Computed values

compound, case, functional, remark, Hf 4f7/2 XPS peak position on a binding-energy scale zeroed at the adsorbate-free surface's vacuum level and calibrated with one measured line [eV]
amorphous HfO2 bearing 6.7 OH groups per square nanometer, "surface Hf atom (bonded to 6 O, and to As of the adsorbate; 3.3 Å below the adsorbate-free surface's top heavy atom) beside intact adsorbed AsH3, coverage 0.84 per nm²", PBEsol ΔSCF on r2SCAN+rVV10 geometries, "its lab check passed, but had no case like this; one small patch, and a learned potential made the glass; its calibration, in a metal, may not carry over; less sure for a transition metal in a compound", 20.41
α-cristobalite SiO2(101) slab with single (Q3) silanols at a coverage of 4.9 nm⁻², "Hf atom (in H5HfO3Si; bonded to 3 O, and to 2 O of the surface) of the adsorbed product of the step Hf-O-H* + SiH3(NiPr2) → Hf-O-SiH3* + HNiPr2 (earlier: HfCl4 binds at O-H and loses Cl as HCl, then H2O replaces the grafted group's Cl with OH, releasing HCl (three times)), coverage 0.61 per nm²", PBEsol ΔSCF on r2SCAN+rVV10 geometries, "its lab check passed, but had no case like this; its calibration, in a metal, may not carry over; the product may have lower forms; less sure for a transition metal in a compound", 22.40